Calculated properties

Crystal & Symmetry & Method & Average F-site bond length (3 nearest neighbors) [Å] \\
\hline
MnHgF2 & C2/m & PBEsol & 2.133 \\